Compound & Space group & Theory & Mixing energy relative to SnSe$_2$ and HfSe$_2$ in the P-3m1 structure [meV per atom] \\
\hline
HfSn3Se8 & P-3m1 & optB88-vdW & 43.25 \\